## monoclinic SnZrO$_4$ (No. 13)
r2SCAN results
energy above competing phases: 40 meV/atom

## hexagonal SnNb$_2$Ti$_4$B$_{10}$S$_2$ (No. 187)
r2SCAN results
energy above competing phases: 45 meV/atom
states at Fermi level: 0.26 per eV per atom

## rhombohedral TiIn$_3$Mn$_3$SbO$_{12}$ (No. 146)
r2SCAN+U results
energy above competing phases: 21 meV/atom

## orthorhombic Sc$_3$SiB$_6$ (No. 51)
r2SCAN results
energy above competing phases: 60 meV/atom
states at Fermi level: 0.28 per eV per atom

## Cd3Al7B12 (P-6m2)
r2SCAN results
energy above competing phases: 47 meV/atom

## trigonal In$_2$La$_3$RbTe$_3$ (No. 156)
r2SCAN+rVV10 results
energy above competing phases: 1 meV/atom

## monoclinic Y$_3$DyS$_6$ (No. 11)
r2SCAN+rVV10 results
energy above competing phases: 7 meV/atom

## trigonal Al$_2$Cd$_2$Hf$_8$N$_5$ (No. 156)
r2SCAN results
energy above competing phases: 35 meV/atom
states at Fermi level: 0.30 per eV per atom

## trigonal WTl$_2$O$_6$ (No. 150)
r2SCAN+U results
energy above competing phases: 34 meV/atom

## TaW6Pt (P4/nmm)
r2SCAN results
remark: with spin-orbit coupling
energy above competing phases: 31 meV/atom

## orthorhombic Mo$_2$TaTe$_5$I (No. 59)
r2SCAN+rVV10 results
remark: with spin-orbit coupling
energy above competing phases: 43 meV/atom

## triclinic Be$_3$Zn$_4$H$_4$Te$_5$ (No. 1)
r2SCAN+rVV10 results
energy above competing phases: 19 meV/atom

## triclinic V$_4$U$_4$CuCs$_3$O$_{24}$ (No. 1)
r2SCAN results
energy above competing phases: 19 meV/atom

## triclinic Mo$_5$AgBa$_4$O$_{20}$ (No. 2)
r2SCAN+U results
energy above competing phases: 32 meV/atom

## monoclinic KV$_3$O$_8$ (potassium trivanadate) (No. 11)
r2SCAN+rVV10 results
energy above competing phases: -8 meV/atom

## orthorhombic Au$_6$Hf$_{11}$N$_6$ (No. 59)
r2SCAN results
remark: with spin-orbit coupling
energy above competing phases: 42 meV/atom